r2SCAN meta-GGA gives monoclinic In4Au2La3 (C2/m) a principal EFG component Vzz at the Au site of 37.7 ×10²¹ V/m², an electric field gradient asymmetry η at the gold nucleus of 0.17, an absolute value of eQV_zz/h at the gold nucleus of 499 MHz and an Au NQR frequency ν_NQR (highest line) of 251 MHz.

r2SCAN with HSE06 band edges gives ErPt3 in contact with ZnO(000-1) (remark: this method failed its lab check; 4f levels left out) a barrier height ΦBn of -0.11 eV.

r2SCAN meta-GGA gives orthorhombic Sn3FeMn2 (Cmmm) a formation energy per atom of -0.02 eV per atom.

r2SCAN meta-GGA predicts that orthorhombic GaZnMn2 (Pmmn) has a gallium 4p occupation number per atom of 3.1 and a band center ε_4p − EF of occupied Ga states of -3.53 eV.

r2SCAN with HSE06 band edges gives a magnesium substitutional on scandium (Mg_Sc) in orthorhombic Sc2KF7 (Cmmm) (under the most favorable growth conditions for the defect) (remark: further charges may be stable) a defect formation energy at the valence band maximum (q = 0) of 0.47 eV.

r2SCAN meta-GGA predicts that hexagonal Al3Sc5Y (P63/mcm) has a Curie temp. of 90 K.

r2SCAN meta-GGA predicts that trigonal IrSnSrO6 (P-31c) has a modulus of the Ir atomic spin moment with SO coupling of 1.05 μB and a modulus of the O atomic spin moment with SO coupling of 0.16 μB.

r2SCAN meta-GGA predicts that triclinic Ir2Ni5W2 (P-1) has a principal EFG component Vzz at the Ir site of -6.75 ×10²¹ V/m², an electric field gradient asymmetry η at the iridium nucleus of 0.66, an absolute value of eQV_zz/h at the iridium nucleus of 133 MHz and an Ir NQR frequency ν_NQR (highest line) of 71.3 MHz.

r2SCAN meta-GGA predicts that Ba4PdAu (P4/mmm) has a principal EFG component Vzz at the Au site of 3.10 ×10²¹ V/m², an electric field gradient asymmetry η at the gold nucleus of 0.00, an absolute value of eQV_zz/h at the gold nucleus of 41.0 MHz and an Au NQR frequency ν_NQR (highest line) of 20.5 MHz.

r2SCAN meta-GGA gives orthorhombic SnIrCa (Pnma) a principal EFG component Vzz at the Ir site of 16.4 ×10²¹ V/m² and an electric field gradient asymmetry η at the iridium nucleus of 0.21.

r2SCAN + spin-orbit coupling gives electrons as charge carriers in triclinic C11H9CuIN3O (P-1) (remark: The undoped crystal's own electrons and holes change the coefficient by 10 μV/K or more up to 10¹⁸ per cm³ at 900 K, and the second set's often at heavier doping and lower temperature too. Those values hang on the gap, and on giving electrons and holes the same relaxation time. r2SCAN usually makes a gap too narrow. HSE06 gives these bands a gap of 2.62 eV) a Seebeck coefficient (1e+21 cm⁻³ doping, 300 K) of -72 μV K⁻¹.

r2SCAN meta-GGA gives orthorhombic Pt3Hf2Sc (Pmmn) an absolute value of eQV_zz/h at the hafnium nucleus of 248 MHz and a Hf NQR frequency ν_NQR (highest line) of 52.3 MHz.

r2SCAN meta-GGA gives KAuH (C2/m) a principal EFG component Vzz at the Au site of -90.7 ×10²¹ V/m² and an electric field gradient asymmetry η at the gold nucleus of 0.04.

r2SCAN meta-GGA predicts that the 197Au Mössbauer parameters of tetragonal AuCo2MnN (P4/mmm) has a QS(Au) of 0.20 mm/s, a principal EFG component Vzz at the Au site of 1.90 ×10²¹ V/m² and an electric field gradient asymmetry η at the gold nucleus of 0.00.

r2SCAN shifted to the HSE06 gap gives rhombohedral Ag2CsF6 (R-3) an optical absorption coefficient for vertical transitions at a wavelength of 589 nm of 0.00 per μm.

r2SCAN meta-GGA predicts that CaIr3Sn7 (R-3c) has an absolute value of eQV_zz/h at the iridium nucleus of 165 MHz and an Ir NQR frequency ν_NQR (highest line) of 89.5 MHz.

r2SCAN meta-GGA predicts that IrPtZn6 (Fmmm) has a principal EFG component Vzz at the Ir site of 13.5 ×10²¹ V/m², an electric field gradient asymmetry η at the iridium nucleus of 0.84, an absolute value of eQV_zz/h at the iridium nucleus of 266 MHz, an Ir NQR frequency ν_NQR (highest line) of 148 MHz, a principal EFG component Vzz at the Pt site of -20.8 ×10²¹ V/m² and an electric field gradient asymmetry η at the platinum nucleus of 0.56.

r2SCAN meta-GGA predicts that the 193Ir Mössbauer parameters of tetragonal IrNi3Sr2As4 (P-4m2) has a QS(Ir) of -1.27 mm/s, a principal EFG component Vzz at the Ir site of -8.25 ×10²¹ V/m² and an electric field gradient asymmetry η at the iridium nucleus of 0.00.

r2SCAN+rVV10 gives monoclinic AuF5 (gold(V) fluoride) (C2/c) a principal EFG component Vzz at the Au site of 12.6 ×10²¹ V/m², an electric field gradient asymmetry η at the gold nucleus of 0.18, an absolute value of eQV_zz/h at the gold nucleus of 166 MHz and an Au NQR frequency ν_NQR (highest line) of 83.7 MHz.

r2SCAN meta-GGA predicts that TiMn (Pm-3m) has an average spin moment per Mn atom including induced moments of 1.39 μB.

r2SCAN+rVV10 gives Cu2Al2Te3Se (C2) a square root of the per-axis mean-square displacement (MSD) of Cu at 298 K of 0.127 Å, a square root of the per-axis mean-square displacement (MSD) of Al at 298 K of 0.103 Å, a square root of the per-axis mean-square displacement (MSD) of Te at 298 K of 0.099 Å and a square root of the per-axis mean-square displacement (MSD) of Se at 298 K of 0.099 Å.

r2SCAN meta-GGA predicts that the inner-shell 2p electrons of Cu atoms in orthorhombic CuSiO3 (copper(II) metasilicate) (Pmma) (reference: copper, in space group 225) (remark: Divalent Cu's line probably comes out about 2 eV too low, so even the shift's sign may be wrong) has an EB referred to the valence-band maximum (VBM) of 930.92 eV, a shift in binding energy of -1.78 eV and a screening correction to the initial-state core-level shift of -1.08 eV.

r2SCAN+rVV10 gives triclinic IrCu2Cl8 (P-1) a local magnetic moment on Cu of 0.63 μB and a local magnetic moment on Ir of 0.36 μB.

r2SCAN with HSE06 band edges predicts that Ba on Ca's site in Ba2CaTeO6 (Fm-3m) (in the growth that favours it most) (remark: further charges may be stable) has a defect formation enthalpy with the Fermi energy at midgap of 1.20 eV.